{"compound": "Ti6Se5O", "space_group": "P-62m", "method": "MACE-MPA-0 (machine-learned potential)", "remark": "doubtful: the cell and its end members may not have kept one structure", "energy of mixing from TiO and TiSe in the P-6m2 structure [meV/atom]": 143.3}